[ωB97M-V//ωB97X-D3(BJ)] appearance of F⁺ from gaseous InHFCl under electron impact (co-products: InHCl + 2 e⁻) (remark: not checked against measurements): thermochemical threshold energy at 0 K = 22.23 eV
[r2SCAN-D4//ωB97X-D3(BJ)] gaseous WH2F2, name: difluorodihydridotungsten (remark: not checked against measurements; a ground state's spin is unsure): vertical ionization energy = 8.74 eV, adiabatic ionization energy = 8.22 eV, vertical electron affinity = 0.61 eV, adiabatic electron affinity = 0.87 eV, anion vertical detachment energy = 1.87 eV
[RPBE at r2SCAN's lattice] 4H-silicon carbide, interstitial H (H(i)), 4H polytype, charge -1, C3v symmetry, local vibrational mode: the highest of 2: harmonic wavenumber (96-site cell, one k-point) = 1467 cm-1
[DFT-PBEsol] rutile TiO2 with 1 Al for Ti and 1 Ta for Ti in 8 formula units, lowest arrangement found, (001) film at +2% biaxial strain, space group Cm, the ideal rutile cell's axes a ≤ b (remark: not checked against measurements): lattice constant a = 4.684 Å, lattice constant b = 4.684 Å, lattice constant c = 2.917 Å, volume per formula unit = 32.00 Å³, largest deviation of a cell angle from 90° = 0.2 degrees